Computed values

Formula	Space group	Case	Functional	Result
BeAl$_{2}$SnAs$_{4}$	I$\bar{4}$, #82	interstitial H (H$_{i}$)	r2SCAN+rVV10	volume occupied by a single inserted H atom 12.5 Å³; change in total magnetic moment of the cell on adding one H atom 0.00 μ_B
InAl4N5	I-4	interstitial H	r²SCAN	volume occupied by a single inserted H atom 6.4 Å³; change in total magnetic moment of the cell on adding one H atom 0.93 μ_B
Zr$_{3}$N$_{4}$	C2/m, #12	interstitial H (H$_{i}$)	r²SCAN	volume occupied by a single inserted H atom -0.6 Å³; change in total magnetic moment of the cell on adding one H atom 0.00 μ_B
Lu$_{27}$In$_{7}$ZrN$_{35}$	R3, #146	interstitial H (H$_{i}$)	r²SCAN	volume occupied by a single inserted H atom 3.7 Å³